DFT results

Within GGA-PBE, monoclinic ScAl₃N₄ (#6) is found to have a formation energy of -1.46 eV atom⁻¹. orthorhombic KBiSn₂O₆ (#38) (-2% uniaxial strain along [010]) was studied in LDA, where its hole eff. mass (directional harmonic avg.) equals 1.624 m_e.